{"compound": "amorphous Al2O3 on β-Ga2O3(-201)", "system": "Al atom (bonded to 4 O at 1.85 to 1.93 Å; 1.7 Å from the defect's centre; 4.1 Å into the amorphous Al2O3 from the interface) at an O vacancy (charge 0; 4.4 Å into the amorphous Al2O3 from the interface) in a stack", "method": "PBEsol ΔSCF on HSE06 geometries", "remark": "atoms' shifts narrowly missed their lab check; one small model of the interface; the glass has partly ordered; the frozen core made Al's shifts 12% off in test molecules", "Al 2p core-level shift relative to the same atom in the defect-free structure [eV]": -0.55, "initial-state component of the Al 2p CLS vs. the same atom in the defect-free cell [eV]": 0.26, "screening part of the defect-induced Al 2p core-level shift (same atom, with vs. without the defect) [eV]": -0.81}
{"compound": "Al2O3 on Si(001)", "system": "Al atom (bonded to 4 O at 1.75 to 1.79 Å; 3.2 Å from the defect's centre; 1.7 Å into the amorphous Al2O3 from the interface) at a Si dangling bond (backed by two Si and one O) with P in place of the Si (charge -1; spin moment 1 μB; 0.8 Å into the Si from the interface) in a stack", "method": "r2SCAN ΔSCF on HSE06 geometries", "remark": "atoms' shifts narrowly missed their lab check; one small model of the interface; the mean of any spin-split line; includes a wider rearrangement of the stack; the frozen core made Al's shifts 12% off in test molecules", "core-level shift (CLS) of Al 2p from its mean binding energy inside the pristine (defect-free) amorphous Al2O3 [eV]": -1.38}